Simulation summary

compound  symmetry  system  functional  result
monoclinic Zr2Pt3Si4  P2_1/c  -  r²SCAN+SOC  DOS within ~0.4 eV of EF 0.333 states/eV per atom
tetragonal Cs2HgSnTe4(100)  I-42m  13.5 Å film  DFT-HSE06  valence band maximum below the vacuum level 5.56 eV
orthorhombic CaCu2Pd2Zn2  Imm2  -  DFT-PBEsol  theoretical VBM–CBM gap 0.00 eV
orthorhombic RbAu2PSe4(010)  I222  12.0 Å film  HISS  theoretical VBM–CBM gap 2.97 eV